{"formula": "H2O adsorbed on Cl-precovered Rh(111) with 7.0 Cl atoms per nm²", "case": "periodic surface cell of 1.01 square nanometres", "xc": "rev-vdW-DF2", "shortest bond from adsorbate O to surface Rh [Å]": 2.14, "O-H bond length within the adsorbate [Å]": 1.00}